GW (G0W0 from r2SCAN) gives Bi1 La1 O6 Zn2 in R-3, rhombohedral a theoretical Eg of 3.71 eV.